DFT results

chalcopyrite CuInS2 (space group I-42d), Gd substituting for In, 1 in 8 by PBEsol => calculated HOMO-LUMO energy gap ΔEHL 0.163 eV
Cl1 Cs1 F2 (space group Pnnm), V_{F}^0, supercell of 32 atoms by GW (G0W0 from r²SCAN) => calculated HOMO-LUMO energy gap ΔEHL 5.777 eV
ordered InP0.8Sb0.2 (space group Cm), Sb_{i}^0, supercell of 30 atoms by LDA => calculated HOMO-LUMO energy gap ΔEHL 0.000 eV
Hg4 S1 Se2 Te1 (space group Pmm2) by OFR2 => calculated HOMO-LUMO energy gap ΔEHL 0.000 eV